RuCu3 in P-6m2, on the lattice of NiCu3 | optB88-vdW | density of states within about 0.2 eV of the Fermi level 0.679 states/eV per atom | mean Fermi velocity 5.028 10⁵ m/s
purple plague (Al2Au) in Fm-3m, under 16 GPa pressure | DFT (PBE) | density of states within about 0.2 eV of the Fermi level 0.278 states/eV per atom | mean Fermi velocity 11.28 10⁵ m/s